## In2Al2PSb3 (P1), Te substituting for Sb (site 1 of 3), 1 in 12
DFT (r2SCAN) results
cell length a: 4.404 Å
cell length b: 7.614 Å
c-axis length: 7.593 Å
average distance from the dopant site to its 4 nearest neighbors: 2.845 Å
relative change in volume per atom: 1.048 %

## WSe2, In substituting for W in a sheet, 1 in 12
DFT (r2SCAN) results
cell length a: 3.368 Å
thickness between the outermost atoms: 3.352 Å
average distance from the dopant site to its 6 nearest neighbors: 2.710 Å
relative change in area per atom: 3.238 %

## AlNb₂C MAX phase (P6₃/mmc), strontium substitutional on niobium (Sr_Nb), 1 in every 16 substituted
DFT (r2SCAN) results
cell length a: 3.140 Å
c-axis length: 14.10 Å
average distance from the dopant site to its 3 nearest neighbors: 2.503 Å
relative change in volume per atom: 3.375 %

## Ag₄Sc₅Si (P4/mmm)
DFT (r2SCAN) results
cell length a: 3.414 Å
c-axis length: 16.75 Å
density: 5.820 g/cm^3
⟨d_NN⟩: 2.925 Å
Si–neighbour distance averaged over the 8 closest atoms: 2.864 Å